Computed values

| Compound | Method | Total energy change from the initial state [eV] |
|---|---|---|
| Si: silicon with 2 C added and 4 Si removed, in charge state −2, structure 6be039 | PBEsol | 0.89 |